Q: What does PET-OMat-S (machine-learned potential) give for Hf2IrGa3 (R-3m, rhombohedral)?
A: The heat of formation is -0.5 eV/atom.

Task: estimate the hybrid DFT (HSE06) result for CoGeF4 (Pmn21).
Answer: magnetic moment 0.5 Bohr magnetons per atom

Task: estimate the PET-MAD-S 1.6 (machine-learned potential) result for In3BAs4 (Imm2, orthorhombic).
Answer: minimum optical phonon frequency ω_min at the Γ point (imaginary modes negative) -57.56 cm-1

Task: estimate the TM result for Nb4Si4BiSb3 (I4mm) (remark: doubtful: it includes the strain energy of another functional's geometry).
Answer: heat of formation -0.5 eV/atom